DFT results

When YCo3Ni2 (P6/mmm) is calculated with MS-B86bl, the net spin moment is 0.84 μB/atom. As measured, AgBr (Fm-3m) has a band gap of 2.71 eV (single crystal, indirect, cryogenic temperature). We ran TPSS on rock-salt silver bromide (Fm-3m) and found that its calculated bandgap is 0.79 eV. We ran DFT-r2SCAN on CoCu2RhTi2 (C2/m) (superlattice with 2/2 periodicity) and found that its mean bond length at the Co site for 10-fold coordination is 2.580 angstrom and its mean bond length at the Rh site for 10-fold coordination is 2.662 angstrom. We ran DFT-PBEsol on aluminum monotelluride (Fm-3m) and found that its E_f is -0.22 eV/atom. We ran DFT-r2SCAN on AgBiSe3Sr (P2_1/m) and found that its E_f is -0.98 eV/atom. We ran PBEsol+D3(BJ) on a nanosheet of H2S2Sr (2L, parallel, top-layer H over bottom-layer Sr) and found that its calculated lowest direct band-gap energy E_dir is 3.811 eV. When CoRh2W (Ama2) is calculated with r2SCAN+rVV10, the net spin moment is 0.28 μB/atom. When cesium tetrachloroaurate (C2/c) is calculated with DFT-PBEsol (remark: doubtful: two programs disagree under PBEsol), the hole effective mass mh* harmonically averaged over directions is 1.930 mₑ. We ran r2SCAN+rVV10 on CoNi3S2Se2 (P-42m) (superlattice with 2/2 periodicity) and found that its calculated bandgap is 0.00 eV. We ran SOGGA on Cs2MnCdBr6 (P-3m1) (1 + 1 superlattice) and found that its cell volume per atom is 32.2 Å^3/atom. We ran PBEsol+DMFT on LuNi2Sb (P63/mmc) and found that its maximum long-time d-shell magnetic moment in the paramagnetic phase is 0.079 Bohr magnetons, its largest instantaneous d-shell moment m_inst is 0.970 Bohr magnetons and its mass enhancement factor is 1.280. We ran DFT-HSE06 on Ba2BiOSbSr2 (I4mm) (superlattice with 1/1 periodicity) and found that its E_f is -1.59 eV/atom. We ran r2SCAN+D3(BJ) on USbAsO6 (Cm) (1 + 1 superlattice) and found that its crystallographic density Dx is 6.863 g cm⁻³, its mean nearest-neighbour distance is 1.862 angstrom, its cell parameter a is 13.22 angstrom, its unit cell dimension b is 3.983 angstrom, its c lattice constant is 5.003 angstrom and its β angle of the conventional unit cell is 103.0 °. When a nanosheet of zinc metastannate (bilayer, 180° twist, O above subsurface O) is calculated with HSE06+D3(BJ), the calculated lowest direct band-gap energy E_dir is 0.279 eV. When Rh3Ti2Zn3 (R-3m) (superlattice with 1/1 periodicity) is calculated with r2SCAN+rVV10, the N(E) within ~0.4 eV of EF is 0.828 states/eV per atom. When MgCdZnHgSe4 (Pmm2) (1 + 1 superlattice) is calculated with PET-OMAD-S (machine-learned potential), the elastic-constant Debye temperature TD is 189.3 K. When Co2GeSi (C2/m) (superlattice with 2/2 periodicity) is calculated with SCAN+rVV10, the N(E) within ~0.4 eV of EF is 0.571 states/eV per atom. We ran MS2 on Al4CuIr (P4/mmm) (superlattice with 1/1 periodicity) and found that its N(E) within ~0.4 eV of EF is 0.412 states/eV per atom. When Mo3Ta2W3 (Pmmm) (superlattice with 1/1 periodicity) is calculated with DFT-r2SCAN, the calculated bandgap is 0.00 eV. When MgCdTe2 (P4/mmm) (1 + 1 superlattice) is calculated with TPSS, the 589 nm reflectivity is 38.37 %, the n at 589 nm is 4.151, the optical constant k at λ = 589 nm is 0.637, the n at 193 nm is 1.294 and the optical constant k at λ = 193 nm is 2.382. When MgPb2S2Se2Sn (P2_1/m) (superlattice with 2/2 periodicity) is calculated with DFT-PBEsol, the cell volume per atom is 24.6 Å^3/atom. We ran rVV10 on AlSc2 (P6_3/mmc) (remark: doubtful: it includes the strain energy of another functional's geometry) and found that its E_f is -0.34 eV/atom. We ran DFT-HSE06 on HfInN2 (P4/mmm) (superlattice with 1/1 periodicity) and found that its N(E) within ~0.4 eV of EF is 0.237 states/eV per atom. When Co4TiZr (F-43m) is calculated with DFT-PBEsol, the crystallographic density Dx is 8.340 g cm⁻³, the mean nearest-neighbour distance is 2.492 angstrom, the cell parameter a is 6.683 angstrom and the mean bond length at the Co site for 6-fold coordination is 2.363 angstrom.